First-principles data

Within GGA-PBEsol, perovskite KMgF3 in Pm-3m, no. 221 is found to have a PBEsol (∂P/∂T)_V at 300 K of 4.19 MPa/K.
Within GGA-PBEsol, cubic Ag2ZnCl4 in Fd-3m, no. 227 is found to have a PBEsol (∂P/∂T)_V at 300 K of 2.01 MPa/K.